At the HSE06 level, BaLaMn2O6 [P4/mmm] shows a theoretical energy band gap of 0.0 eV.
According to r²SCAN, monoclinic Sc₅SiS₅ [C2/m, no. 12] has a mean Bader charge on scandium atoms of 1.73 e, a mean Bader charge on silicon atoms of -1.82 e and a mean Bader charge on sulfur atoms of -1.37 e.
According to r2SCAN+rVV10, monoclinic C₃H₆BrLiN₂ [P2₁/c, no. 14] has an electron band mass of 3.60 m_e.
At the r2SCAN+rVV10 level, RbAsPo2 [R-3m] shows a volume of 36 Å³ per atom.
At the r²SCAN level, heidornite (Na₂Ca₃B₅O₈(SO₄)₂(OH)₂Cl) shows an electron effective mass me* along the b direction of 0.56 m_e, an effective mass of electrons at an angle of 7° to [10−1] of 0.57 m_e and an effective mass of conduction electrons along a direction inclined 21° to the reciprocal lattice vector a* of 0.59 m_e.
At the r²SCAN level, tetragonal MgRuAl [I4mm, no. 107] shows an absolute value of the nuclear quadrupole coupling constant of ruthenium of 61.7 MHz, a highest nuclear quadrupole resonance frequency of ruthenium of 18.5 MHz, a Vzz(Al) of 2.13 ×10²¹ V/m², a ηQ(Al) of 0.00, an absolute value of the nuclear quadrupole coupling constant of aluminum of 7.56 MHz and a highest nuclear quadrupole resonance frequency of aluminum of 2.27 MHz.
At the r²SCAN level, tetragonal VBO₄ [I-4, no. 82] shows a band-gap shift per unit pressure of 29.7 meV/GPa, a theoretical volumetric deformation potential of the energy gap of -0.51 eV, a theoretical direct band gap deformation potential ∂Eg,dir/∂ln V of -0.51 eV and a bulk modulus of elasticity of 17.1 GPa.
According to r²SCAN, orthorhombic Li₄Nd₃Ge₄ [Immm, no. 71] has a 400–700 nm absorption cross section per volume of a sphere in water in the small-particle limit of 14 μm²/μm³ and a 700–1350 nm absorption cross section per volume of a sphere in water in the small-particle limit of 5.9 μm²/μm³.